DFT results

Crystal & Space group & System & Theory & Seebeck coefficient at 600 K and an electron concentration of 10²⁰ cm⁻³ with a scattering rate proportional to the density of states [μV/K] & Seebeck coefficient α at 600 K for 10²⁰ cm⁻³ hole doping with relaxation time τ ∝ 1/DOS [μV/K] \\
\hline
Bi2SnTe4 & R-3m, #166 & temperature: 600, bands: hse06, doping: 20 & Boltzmann transport with scattering in proportion to the density of states (r2SCAN's bands fitted to HSE06's, with spin-orbit coupling) & -64 & 33 \\